Calculated properties

Q: What does r2SCAN meta-GGA give for CoBa₂TlO₅ [P4/mmm]?
A: The computed band-gap energy is 0.00 eV.

Q: What does HSE06 hybrid DFT give for PrLi₃As₂ [P3̄m1] (remark: 4f levels left out)?
A: The computed band-gap energy is 0.50 eV.

Q: What does HSEsol give for rocksalt rubidium iodide [Fm3̄m]?
A: The computed band-gap energy is 4.79 eV.
In experiments on RbI (Fm-3m), the band gap is 6.24 eV (from Wannier series limit, n=1 and 2 lines, optical exciton series).

Q: What does HSE06 hybrid DFT give for lithium metaphosphate (LiPO₃) [Aem2]?
A: The computed band-gap energy is 7.45 eV.

Q: What does r²SCANh give for Al₂Bi₂SrO₇ [I4/mmm]?
A: The computed band-gap energy is 3.65 eV.

Task: estimate the HSE06 hybrid DFT result for CsAg2Bi [I41/amd].
Answer: computed band-gap energy 0.24 eV

Task: estimate the HSE06 hybrid DFT result for lanthanum oxide fluoride (LaOF) [F4̄3m].
Answer: computed band-gap energy 6.72 eV

Task: estimate the r²SCAN+rVV10 result for BaCsI₃ [Cmcm].
Answer: computed band-gap energy 3.99 eV

Task: estimate the HSE06 hybrid DFT result for Li₄TeO₅ [I4/m].
Answer: computed band-gap energy 4.55 eV

Task: estimate the r2SCAN meta-GGA result for Mg2TaB4 [P6/mmm].
Answer: computed band-gap energy 0.00 eV

Task: estimate the r2SCAN meta-GGA result for Ti5Mn3N [P4/mmm].
Answer: computed band-gap energy 0.00 eV

Task: estimate the HSE06 hybrid DFT result for SiS₂OF₆ [P1].
Answer: computed band-gap energy 4.57 eV